Computed values

1. tetragonal RhBa4O6 in I4/mmm, no. 139, lanthanum on the barium site (6-fold site), 1/12 substitution: r²SCAN+D3(BJ)+SOC (remark: doubtful: it includes the strain energy of another functional's geometry) substitutional energy -2.55 eV
2. tetragonal CuAgHf2(110) in P4mm, no. 99, film 9.4 angstroms in thickness: r²SCAN average nearest-neighbor distance 2.730 angstrom, distance between the top and bottom atomic planes of the slab 7.184 angstrom, shortest interatomic distance d_min 2.615 angstrom
3. monoclinic CoNbTiSi2 in C2/m, no. 12: HSE06 calculated VBM–CBM gap 0.00 eV
4. monoclinic In2Zn4Zr3(110) in C2/m, no. 12, film 7.9 angstroms in thickness: PBEsol workfunction 4.23 eV
5. Mn2Co21B6 in Fm-3m, Ga substituting for B, 1 in 6: BEEF-vdW DOS within ~0.4 eV of EF 1.173 states/eV per atom, spin polarization P close to the Fermi level -44.50 %, cell spin magnetic moment 30.89 μB, maximum site-projected spin moment 3.203 μB
6. 2H-cadmium iodide, 2D form, 1L nanosheet: rev-vdW-DF2 energy of cleavage 0.21 J/m^2
7. orthorhombic Sn3Pd2Mg8(100) in Cmmm, no. 65, film 4.3 angstroms in thickness: HSE06 DOS within ~0.2 eV of EF 0.282 states/eV per atom
8. Sc3Se, (001)-oriented slab, ~8 Å thick: PBEsol DOS within ~0.2 eV of EF 1.248 states/eV per atom